First-principles data

We ran r²SCAN+rVV10 on orthorhombic Y₂Cr₂S₅ (Pna2₁) and found that its formation energy is -1.73 eV per atom. When trigonal YFeAsO₆ (P312) is calculated with r²SCAN+U+rVV10, the volume is 11.0 Å³ per atom. When CoNi2Zn (Fm-3m) is calculated with r2SCAN, the formation energy is -0.05 eV per atom. When monoclinic Ta₅C₃ (C2/m) is calculated with r2SCAN, the volume is 13.2 Å³ per atom. When tetragonal Mn₂FeRu (P4/mmm) is calculated with r2SCAN, the magnetic moment is 0.82 μB per atom. When hexagonal Y₄GeN₃ (P6₃/mmc) is calculated with r2SCAN, the density is 5.78 g/cm³, the energy above competing phases is 75 meV/atom, the cohesive energy is 5.98 eV/atom and the states at Fermi level is 0.14 per eV per atom. When rhombohedral ZrTiMn₃Ni (R3) is calculated with r2SCAN, the magnetic moment is 0.53 μB per atom. We ran r²SCAN+rVV10 on tetragonal BeAl₂Ge₂As₄ (I4₁/amd) and found that its volume is 21.6 Å³ per atom. When tetragonal PtBe (P4/mmm) is calculated with r2SCAN, the density is 14.91 g/cm³, the cohesive energy is 5.51 eV/atom and the states at Fermi level is 0.199 per eV per atom. We ran r2SCAN on monoclinic BaCr₂SnS₅ (C2/m) and found that its computed band gap is 0.72 eV. When monoclinic Cd₂FeOsO₆ (P2₁/c) is calculated with r²SCAN+U (remark: the magnetic order is undecided), the magnetic moment is 0.00 μB per atom. We ran r²SCAN+U on triclinic CoB₂O₄ (P1) and found that its density is 3.74 g/cm³ and its energy above competing phases is 40 meV/atom. When rhombohedral Bi₆IrO₁₂ (R3̄) is calculated with r2SCAN, the net moment per magnetic atom with spins free to turn is 0.00 μB. We ran r2SCAN on RuSiO4 (C2/m) and found that its volume is 9.1 Å³ per atom. When HgI2 (P-3m1) is calculated with r²SCAN+rVV10, the density is 6.95 g/cm³, the energy above competing phases is 38 meV/atom and the cohesive energy is 1.51 eV/atom. When HgI2 (P42/nmc) is measured, the density is 6360 kg/m³ (298 K) and the cohesive energy is 1.31 eV per atom (heats of formation). When PtSnO (P-1) is calculated with r²SCAN+rVV10, the formation energy is -1.11 eV per atom.